Simulation summary

Sr<sub>5</sub>(AsO<sub>4</sub>)<sub>3</sub>Cl in No. 176; r²SCAN; shear modulus 34 GPa; Young's modulus 87 GPa
Zr<sub>3</sub>Al<sub>3</sub>C<sub>5</sub> in No. 194; r²SCAN; shear modulus 166 GPa; Young's modulus 391 GPa [experimental value: shear modulus 157 GPa (ceramic), Young's modulus 374 GPa (ceramic)]